Calculated properties

- TaPtCuZn (F-43m), Fe substituting for Pt, 1 in 8: r2SCAN+rVV10 density of states within about 0.4 eV of the Fermi level 0.461 states/eV per atom